Within hybrid DFT (HSE06), the point defect Ga_Nb in ζ-Nb2O5 (remark: a charge may not be stable) is found to have a classical energy barrier to non-radiative electron capture by the defect in charge state -1 of 0.14 eV.

The point defect Pt_Mo in 2H-MoS2 [No. 194] was studied in DD-RSH-CAM, where its classical energy barrier to non-radiative electron capture by the defect in charge state 0 equals 0.63 eV and its luminescence band maximum for radiative capture of an electron by the defect with charge 0 equals 0.61 eV.